First-principles data

## intermetallic ScCu4Ga (space group F-43m), (111) surface
learned potential, on a structure that it relaxed and DFT didn't results
adsorption energy of C by a learned potential, on a structure that it relaxed and DFT didn't: 2.80 eV

## nickel rhodium germanide (NiRhGe2) (space group Pmn2_1), (101) surface, slab: large
learned potential, on a structure that it relaxed and DFT didn't results
adsorption energy of C by a learned potential, on a structure that it relaxed and DFT didn't: 3.21 eV
adsorption energy of CH3 by a learned potential, on a structure that it relaxed and DFT didn't: 0.08 eV
adsorption energy of C less that of CH3 by a learned potential, on a structure that it relaxed and DFT didn't: 3.14 eV

## Co3Ga4 (space group Cmmm), (010) surface, slab: large
learned potential, on a structure that it relaxed and DFT didn't results
adsorption energy of C by a learned potential, on a structure that it relaxed and DFT didn't: 2.57 eV
adsorption energy of O by a learned potential, on a structure that it relaxed and DFT didn't: -0.27 eV
adsorption energy of C less that of O by a learned potential, on a structure that it relaxed and DFT didn't: 2.84 eV

## FeCo2Ni2 (space group P-4m2), (115) surface
learned potential, on a structure that it relaxed and DFT didn't results
adsorption energy of C by a learned potential, on a structure that it relaxed and DFT didn't: 2.23 eV
adsorption energy of O by a learned potential, on a structure that it relaxed and DFT didn't: -0.24 eV
adsorption energy of C less that of O by a learned potential, on a structure that it relaxed and DFT didn't: 2.46 eV

## intermetallic Co2NiPt3 (space group Cmmm), (001) surface
learned potential, on a structure that it relaxed and DFT didn't results
adsorption energy of C by a learned potential, on a structure that it relaxed and DFT didn't: 1.36 eV